Calculated properties

- In6PAs4Sb (No. 156), V_{In}^× (site 2 of 6), 36-atom supercell: DFT-LDA (remark: doubtful: the moment doesn't fit the electron count, so bands are partly filled on this k-mesh) net magnetic moment of the simulation cell (spin only) 0.785 μB, maximum spin magnetic moment on a single atom 0.268 μB